At the HSE level, an O vacancy holding one H (charge 0; as H on metal; the missing O was bonded to 3 Ga; nearest metals Ga at 1.8 Å, Ga at 2.1 Å, Ga at 2.3 Å, Zn at 2.8 Å and Ga at 3.1 Å) in amorphous InGaZnO_x (In/Ga/Zn molar ratio 1/4/1) (remark: not checked against measurements; a learned potential made the glass) shows an energy relative to the average of the two neighboring charge states (positive if this form is never stable) of 0.34 eV.
At the LAK with a full core hole on r2SCAN geometries level, an O atom (of a hydroxyl; neighbours Zn at 2.05 Å (which has 4 O), Ga at 2.08 Å (5 O), Zn at 2.15 Å (4 O); H at 0.978 Å; 0.98 Å from the defect) at interstitial H (charge +1; as a hydroxyl; nearest metals Zn at 2.4 Å, Ga at 2.4 Å, Zn at 2.4 Å, Ga at 2.6 Å and Zn at 3.0 Å) in a-Ga-Zn-O (cation ratio Ga:Zn = 1:1) (spectral broadening 1 eV, measured ZnO peak used as the energy calibration standard) (remark: not checked against measurements; a learned potential made the glass) shows an O K-edge XAS cross section at the maximum of the sole peak of 1.43 Mb.
At the DD-RSH-CAM level, the Rh_{Al} defect in indium aluminum arsenide (In3AlAs4) in No. 215 (alloy with ordered site occupancies) shows a lower end of the stable charge-state range of -1 e.
At the transition-state theory with Eckart tunneling on PW6B95-D3(BJ)//ωB97X-D3(BJ) level, the gas-phase ligand exchange Sb(N(CH3)2)3 + BH3 → SbH(N(CH3)2)2 + BH2N(CH3)2 (remark: not checked against measurements; in ωB97M-V at 300 °C it's limited by collisions, so only an upper bound; overstated, as the saddle lies below the reactants) shows a log10 of the bimolecular rate constant in cm³/(molecule·s) at 100 °C (high-pressure limit) of -9.2, a log10 of the bimolecular rate constant in cm³/(molecule·s) at 200 °C (high-pressure limit) of -9.2, a log10 of the bimolecular rate constant in cm³/(molecule·s) at 300 °C (high-pressure limit) of -9.1 and a log10 of the bimolecular rate constant in cm³/(molecule·s) at 400 °C (high-pressure limit) of -9.1.
According to rev-vdW-DF2, an adlayer of atomic Cu on Al/Cu-terminated θ-CuAl2(101) (1.41 nm² cell) has an electron work function at a surface coverage of 0.7 nm⁻² of 4.60 eV and a mean atoms-in-molecules (Bader) net charge per adsorbate at 0.7 per square nanometre of -0.99 e.
At the HISS level, interstitial H near the interface of SiO2 on relaxed Si0.25Ge0.75(001) (1.0 Å into the amorphous SiO2 from interface 2, bonded to 1 Ge + 1 Si at charge +1, bonded to 1 Si at charge -1, Fermi level at the VBM of Si0.25Ge0.75, against H2 molecules) (remark: one site in one model; not checked against measurements) shows a formation energy of the defect with charge q = +1 of 0.82 eV and a formation energy of the defect with charge q = 0 of 1.58 eV.
According to DD-r2SCAN, the Ta_{Hf}–Sr_{Hf} pair in HfZrO4 (hafnium zirconate) in No. 7 (chemically ordered alloy, most stable configuration at every charge state) (remark: not checked against measurements) has a lowest eigenvalue of the elastic dipole tensor in charge state -1, with the Fermi level at the VBM (positive for lattice expansion) of 11.3 eV, an elastic dipole tensor, middle principal component, q = -1, EF at VBM, positive if the defect expands the lattice of 14.0 eV and a highest principal component of the elastic dipole tensor, P_max (charge state -1, Fermi level at the valence band maximum, positive for expansion of the host) of 20.2 eV.
According to GGA-PBEsol, zinc blende Al0.75Sc0.25N with Mg on 2.08% of the cation sites and Hf on 2.08% of the cation sites (stress-free, one quasi-random Al34Sc12HfMgN48 cell) (remark: not checked against measurements) has an energy relative to the wurtzite phase of 102.9 meV per formula unit.
At the r2SCAN+rVV10 level, tetragonal (P42/nmc) ZrO2 with Mg on 6.25% of the cation sites and Mo on 6.25% of the cation sites (stress-free, one quasi-random Zr28Mg2Mo2O64 cell) (remark: the tetragonal cell is distorted, and is tetragonal only on average; the cell is held, and may deform if free) shows an effective frequency of the polar lattice vibrations of 231 cm-1.
According to RPBE//rev-vdW-DF2, the reaction Ir(acac)3* → Ir(acac)2* + acac* on Ir(211) precovered with 5.5 CH3 per nm² (1.82 nm² cell, acac: acetylacetonate) (remark: the reactant is unbound in this method, so this means little) has an activation energy from the adsorbed reactant of 2.95 eV.
According to rev-vdW-DF2, the band of the O-H stretch of hydrogen-bonded OH bonded to Si (one mode per cell) at the reacting site after the step O-H* + MoCl5 → O-MoCl4* + HCl on α-cristobalite SiO2(101) slab bearing 4.9 single silanols (≡Si-OH) per square nanometer of surface (cell area 1.6 nm²) (remark: the product may have lower forms) has a mean bond distance of the stretching bonds of 0.981 Å.
At the PW6B95-D3(BJ)//ωB97X-D3(BJ) level, the gas-phase proton-transfer reaction NbH3Cl2 + H2 → NbH4Cl + HCl (remark: the same calculation in ωB97M-V missed its lab check on transition metals' reaction enthalpies) shows an enthalpy of reaction at 298 K of 202.2 kJ/mol.
According to r2SCAN+rVV10, the etch step (*Ge)(*Si)GeCl2 + Cl(g) → (*Ge)GeCl3 + *Si• (Cl• breaking the Ge-Si back bond, from the Ge side; once the site has reacted with 1 Cl2) on 2×1-reconstructed Si0.5Ge0.5(100) surface, one Cl per dimer atom (at a site where one Ge atom starts bonded to Cl at 2.18, Cl at 2.27, Si at 2.44, Ge at 2.53 Å, 1.22 nm² cell) (remark: includes the strain of a crowded layer; one random arrangement of the alloy; the saddle may be that of another motion) has a germanium-chlorine distance in the transition-state geometry, for the bond that forms of 3.79 Å, a germanium-silicon distance in the transition-state geometry, for the bond that breaks of 2.49 Å and a lower bound on the imaginary frequency of the first-order saddle point of 30 cm-1.
At the r2SCAN+rVV10 level, the removal of one surface atom as SrCl2(g) on rearranged form of hydroxylated tetragonal SrTiO3(001), SrO-ended, with OH that bridge two Sr and lattice OH, after replacing 1.7 OH per nm² by Cl (1.21 nm² cell) (remark: not checked against measurements; an upper bound) shows a lowest-energy removal cost among the sites examined, any ligands taken off the surface of 4.81 eV.
At the r2SCAN+rVV10//rev-vdW-DF2 level, the reaction Mo((CH3)3CN)(N(CH3)2)2* → Mo((CH3)3CN)(N(CH3)2)* + N(CH3)2* on Si-terminated Mo5Si3(110) (remark: the same calculation in rev-vdW-DF2 missed its lab check; the barrier may be too low, as DFT didn't follow the whole path) shows an activation energy from the adsorbed reactant of 0.07 eV.
According to harmonic transition-state theory on r2SCAN+rVV10//rev-vdW-DF2, the reaction SiBrCl3* → SiBrCl2* + Cl* on Si-terminated ZrSi2(021) (axes c < a < b) (remark: the same calculation in rev-vdW-DF2 missed its lab check on barriers; DFT didn't follow the whole path) has a log10(kf/s⁻¹) at 200 °C of 9.3, a log10(kf/s⁻¹) at 300 °C of 9.8, a log10(kf/s⁻¹) at 400 °C of 10.2, a log10 of the reverse rate constant in s⁻¹ at 300 °C, per site at unit coverages of -5.9 and a log10 of the probability of reaction per surface impingement from the gas at 300 °C of -3.5.
At the HISS level, the Mg_{Si}–Ge_{Si} pair in 4H-carborundum in No. 186 (at the h site of Si and the k site of Si, spin moment 3 μB in charge state +1 and 2 μB in charge state 0) (remark: the pair isn't bound at some charges; this method missed its lab check) shows a charge-state transition level (+/0) referenced to the VBM of 0.54 eV and a charge-state transition level (+/0) under the CBM of 3.14 eV.
At the HSE06 on r2SCAN geometries level, AlAs (aluminium arsenide) in No. 216 (biaxial tension, εxx = εyy, σzz = 0, z ⊥ (100)) (remark: on a coarse k-mesh that may miss the band edges) shows a band gap at the r2SCAN maximum stress of 0.00 eV.
According to HSE06 on r2SCAN geometries, an In atom (bonded to 5 O; to 6 O without the defect; 2.55 Å from the defect) at an O vacancy holding two H (charge 0; as two H on metals; the missing O was bonded to 2 In and 2 Ga; nearest metals Ga at 1.8 Å, In at 2.3 Å, Ga at 2.5 Å, In at 2.6 Å and Ga at 3.5 Å) in a-In-Ga-O (cation ratio In:Ga = 3:1) (remark: such values missed their lab check, which had only other elements; a learned potential made the glass; the sign means little, as η is near 1) has a ¹¹⁵In nuclear quadrupole coupling constant (C_Q) of -230 MHz.
At the harmonic transition-state theory on RPBE//rev-vdW-DF2 level, AlCl2I(ads) → AlClI(ads) + Cl(ads) on Al-terminated Ni2Al3(10-11) shows a log10(kf/s⁻¹) at 200 °C of 9.3, a log10(kf/s⁻¹) at 300 °C of 10.0, a log10(kf/s⁻¹) at 400 °C of 10.5, a log10 of the reverse rate constant in s⁻¹ at 300 °C, per site at unit coverages of 8.8 and a log10 of the probability of reaction per surface impingement from the gas at 300 °C of 0.0.
According to HSE, the Hf_{Al}–B_{Al} pair in wurtzite aluminium nitride in No. 186 (most stable configuration of each charge state) (remark: not checked against measurements) has a lowest eigenvalue of the elastic dipole tensor in charge state +1, with the Fermi level at the VBM (positive for lattice expansion) of -5.9 eV, an elastic dipole tensor, middle principal component, q = +1, EF at VBM, positive if the defect expands the lattice of -4.0 eV and a highest principal component of the elastic dipole tensor, P_max (charge state +1, Fermi level at the valence band maximum, positive for expansion of the host) of -0.9 eV.
According to ωB97X-D3(BJ), the bimolecular gas-phase exchange TaCl5 + GeH4 → TaHCl4 + GeH3Cl has a ΔS_rxn at 298 K and 1 bar of 29.1 J/(mol K) and a ΔZPVE from reactants to products of 3.3 kJ/mol.
According to DD-PBE0 on HSE06 geometries, the Si_{Al}–Ga_{Al} pair in theta-aluminum(III) oxide in No. 12 (charge 0, spin 1/2, on the Al site with 4 O at a mean 1.77 Å and the Al site with 4 O at a mean 1.77 Å, about C1 symmetry, nucleus: Al with 6 O at 1.80 to 2.02 Å, 3.28 Å from the atom with the most spin) (remark: this charge is never the stable one) has a ²⁷Al nuclear quadrupole coupling constant (NQCC) of -6.99 MHz and an atomic spin population (Voronoi partitioning) of 0.015 electrons.
At the RPBE on r2SCAN geometries level, the Mg_{Si} defect in Ti5Si3 (pentatitanium trisilicide) in No. 193 (remark: not checked against measurements) shows a defect formation energy of dissolved Mg, chemical potentials fixed by bulk Mg and bulk Si of 3.40 eV.
According to a mean-field microkinetic model on rev-vdW-DF2 (worse than guessing on published processes), thermal atomic layer deposition of Cu on Cu(111) using [CuI]3 and N2H4 (doses: 10 Pa for 2 s then 100 Pa for 10 s, with 5 s purges) (remark: this model missed its lab check; growth may be false or begin too cold, as the functionals may put it too far downhill; no growth of Cu; growth may be false, as a reactant would probably just condense) has a net areal density of Cu atoms added per cycle at 100 °C of 0.00 atoms/nm².
At the rev-vdW-DF2 level, the decomposition of chemisorbed or physisorbed SiFI2 to surface-bound SiFI and I on Co/Si-terminated CoSi2(110) (remark: this method missed its lab check) shows an activation energy from the adsorbed reactant of 0.11 eV.
At the ωB97M-V/C-PCM//B3LYP-D4 level, the Si–O bond-breaking reaction of H3PO4 with the tin silicate cluster SiF3-OSn(OH)3 in water (3 extra explicit H2O, [etchant] = 1 M, associative alternative to the lowest pathway found) (remark: this method missed its lab check; the metal has fewer neighbors than in many solids, so may react far more easily than its film; the metal may hold too few waters; forms with a further bridge, which can be much lower, were left out) shows a Gibbs energy of activation at 25 °C taken as the largest increase from the reactants or any preceding minimum of 63.5 kJ/mol.
According to r²SCAN, a Ga atom (with a share of the trapped electrons; neighbours O at 1.82, 1.85 and 1.88 Å; nearest metal In at 2.69 Å; 4.02 Å from the defect) at interstitial H (charge -1; as a hydroxyl; nearest metals In at 2.6 Å, In at 2.6 Å, In at 2.8 Å, In at 2.9 Å and Zn at 2.9 Å) in amorphous InGaZnO_x (In/Ga/Zn molar ratio 10/1/1) (remark: not checked against measurements; a learned potential made the glass; metals trap two of the electrons, and in HSE06 such forms are almost never as stable as charge +1; includes a lasting rearrangement of the glass; without the cell's charged background, about 0.2 eV higher per unit of positive charge; with the core hole its sign may differ) has a Ga 1s binding energy shift without final-state effects, relative to the Ga average in the defect-free film of 0.11 eV and a defect-induced initial-state shift in the Ga 1s binding energy of the same atom of 0.39 eV.
At the r2SCAN molecular dynamics level, the recoil ejection of F from the surface of MoS2 monolayer after addition of F at an areal density of 1.4 per square nanometre (outermost F atom with 1 F-S bond to the surface, 2.715 eV recoil along the outward surface normal, 1.40 nm² cell, 0 K, single trajectory) shows a F height change z(10.26 fs) − z(0) of 0.51 Å, a F height change z(23.44 fs) − z(0) of 1.04 Å, a F height change z(40.62 fs) − z(0) of 1.57 Å, a F height change z(60.23 fs) − z(0) of 2.07 Å and a F height change z(79.84 fs) − z(0) of 2.54 Å.
According to HSE06 ΔSCF on r2SCAN+rVV10 geometries, a C atom (in C2H5; bonded to 2 H and C, and to O of the surface) of reacted ZnEt2 (split into C2H5Zn (on Cu and O) and C2H5O (with O from the slab, with no bond to the surface)) on Cu2O(111) (clean surface) (at a coverage of 0.81/nm²) (remark: not checked against measurements; another termination may be more stable; the surface is metastable, as it has a lower form; includes a rearrangement of the slab; other products may be lower; less sure, as electrons probably drifted into a level that the hole pulls down) has a C 1s CLS relative to C bonded to 2 H, C and Zn in gas-phase DEZ of 1.93 eV.
According to HSE, the B_{Mg}–B_{Mg} pair in MgO (magnesium monoxide) in No. 225 (charge -1, spin 1/2, about C2v symmetry, nucleus: B with 2 O at 1.44 to 1.50 Å, 1 B at 1.55 Å and 1 Mg at 2.39 Å, part of the defect and with the most spin, mean of 2 alike) has a CQ(¹¹B) of -2.55 MHz, an EFG asymmetry (Vxx − Vyy)/Vzz of 0.12, an atomic spin population (Voronoi partitioning) of 0.319 electrons, a s-projected spin magnetization within the atom's PAW sphere of 0.009 electrons and a l = 1 component of the spin population in the atom's PAW sphere of 0.192 electrons.
At the HSE06 on r2SCAN geometries level, Ce-doped rutile GeO2 (P42/mnm) with 4.17% of the Ge sites substituted (1.5×10²¹ cm⁻³) (periodic charge-neutral dopants, lattice of the undoped crystal from r2SCAN, site point group mmm, no spin-orbit coupling) (remark: not checked against measurements) shows a theoretical band gap Eg of the undoped host of 3.720 eV.